First-principles data

- Ba₇Rh(BO₃)₆ (R-3, #148): DFT (r2SCAN) maximum phonon frequency 1346 cm⁻¹, highest zone-centre LO frequency 1341 cm⁻¹, centroid of the phonon DOS 445 cm⁻¹, TD derived from the average phonon frequency 854 K, widest phononic band gap 185 cm⁻¹, E_ZPE 82.8 meV per atom
- Zn2(SO3)(SO4) (P-1): DFT (r2SCAN) maximum phonon frequency 1306 cm⁻¹, highest zone-centre LO frequency 1306 cm⁻¹, centroid of the phonon DOS 448 cm⁻¹, TD derived from the average phonon frequency 860 K, widest phononic band gap 118 cm⁻¹, E_ZPE 83.4 meV per atom
- Ca11Fe2N10 (Cm): DFT (r2SCAN) maximum phonon frequency 833 cm⁻¹, highest zone-centre LO frequency 825 cm⁻¹, centroid of the phonon DOS 309 cm⁻¹, TD derived from the average phonon frequency 593 K, widest phononic band gap 189 cm⁻¹, E_ZPE 57.5 meV per atom
- K2Ni3F8 (C2/m): r2SCAN+U maximum phonon frequency 481 cm⁻¹, highest zone-centre LO frequency 481 cm⁻¹, centroid of the phonon DOS 255 cm⁻¹, TD derived from the average phonon frequency 489 K, widest phononic band gap 0 cm⁻¹, E_ZPE 47.4 meV per atom
- Tb3CuSiS7 (P63): DFT (r2SCAN) maximum phonon frequency 574 cm⁻¹, highest zone-centre LO frequency 574 cm⁻¹, centroid of the phonon DOS 221 cm⁻¹, TD derived from the average phonon frequency 424 K, widest phononic band gap 96 cm⁻¹, E_ZPE 41.1 meV per atom
- Se₂S (P1, #1): r2SCAN+rVV10 maximum phonon frequency 380 cm⁻¹, centroid of the phonon DOS 162 cm⁻¹, TD derived from the average phonon frequency 312 K, widest phononic band gap 49 cm⁻¹, E_ZPE 30.2 meV per atom, constant-volume specific heat (Cv, 298 K) 0.366 J/(g K)
- Gd₂Pd₂O₅ (P4₂/m, #84): DFT (r2SCAN) maximum phonon frequency 617 cm⁻¹, highest zone-centre LO frequency 611 cm⁻¹, centroid of the phonon DOS 315 cm⁻¹, TD derived from the average phonon frequency 604 K, widest phononic band gap 0 cm⁻¹, E_ZPE 58.6 meV per atom
- Ba3MgGeN4 (Pnna): DFT (r2SCAN) maximum phonon frequency 635 cm⁻¹, centroid of the phonon DOS 275 cm⁻¹, TD derived from the average phonon frequency 528 K, widest phononic band gap 12 cm⁻¹, E_ZPE 51.2 meV per atom, constant-volume specific heat (Cv, 298 K) 0.331 J/(g K)